Computed values

N1 Ti1 (space group Fm-3m), ordered alloy with zirconium at a site fraction x = 1/8 on the titanium sublattice, neutral Ti7ZrN8 cell of symmetry Fm-3m, in tension along [100], other stresses relaxed / r²SCAN / ΔV/V0 at 1% tensile strain: 0.6 % / ΔV/V0 at 2.5% tensile strain: 1.6 % / ΔV/V0 at 5% tensile strain: 3.3 % / ΔV/V0 at 7.5% tensile strain: 5.0 % / ΔV/V0 at 10% tensile strain: 6.8 % / ΔV/V0 at 12.5% tensile strain: 8.5 %
Ru (space group Fm-3m), in shear on (110) along [1-10], other stresses relaxed / r²SCAN / relative volume change at 1.4% shear strain: 0.0 % / relative volume change at 3.5% shear strain: 0.0 % / relative volume change at 7% shear strain: 0.2 % / relative volume change at 10.5% shear strain: 0.4 %
C1 Si1 (space group F-43m), in biaxial tension in (111), equal strains in the plane, free along its normal / r²SCAN / relative volume change at 0.8% biaxial strain: 1.5 % / relative volume change at 2% biaxial strain: 3.7 % / relative volume change at 4% biaxial strain: 7.4 % / relative volume change at 6% biaxial strain: 11.3 % / relative volume change at 8% biaxial strain: 15.2 % / relative volume change at 10% biaxial strain: 19.3 %
W (space group Im-3m), ordered alloy with yttrium at a site fraction x = 1/16 on the tungsten sublattice, neutral W15Y cell of symmetry Pm-3m, in tension along [100], other stresses relaxed / r²SCAN / ΔV/V0 at 1% tensile strain: 0.4 % / ΔV/V0 at 2.5% tensile strain: 1.1 % / ΔV/V0 at 5% tensile strain: 2.2 % / ΔV/V0 at 7.5% tensile strain: 3.2 % / ΔV/V0 at 10% tensile strain: 4.1 % / ΔV/V0 at 12.5% tensile strain: 4.8 %
Al2 Cu1 (space group I4/mcm), C16 structure, in tension along [100], other stresses relaxed / r²SCAN / ΔV/V0 at 1% tensile strain: 0.5 % / ΔV/V0 at 2.5% tensile strain: 1.2 % / ΔV/V0 at 5% tensile strain: 2.3 % / ΔV/V0 at 7.5% tensile strain: 3.6 % / ΔV/V0 at 8.1% tensile strain: 3.8 % / ΔV/V0 at 8.8% tensile strain: 4.0 %